At the PBE+U level, ReGdO4Cl (space group P-1) shows a formation energy of -2.61 eV atom⁻¹.
Experimentally, TaN (hexagonal) has a formation enthalpy of -252.5 kJ/mol. At the DFT (PBEsol) level, TaN (space group P63mc) shows a formation energy of -0.87 eV atom⁻¹.